First-principles data

compound, space group, case, functional, remark, relaxed work of separation W_sep (both surfaces combined) [J/m²]
Cu, #225, "(111) cleavage through a layer of substitutional Al on Cu sites, 18.09 Al atoms/nm² (1 per primitive in-plane cell), charge-neutral supercell, cleaved between atomic layers 2.06 Å apart", r²SCAN+rVV10 on r²SCAN geometries, not checked against measurements, 3.01
Ir, #225, "cleavage along a (111) plane decorated with H interstitials, 31.27 H atoms/nm² (2 per primitive in-plane cell), charge-neutral supercell, cleaved between atomic layers 2.22 Å apart", r²SCAN+rVV10 on r²SCAN geometries, not checked against measurements; the guests by themselves already part the crystal, -0.047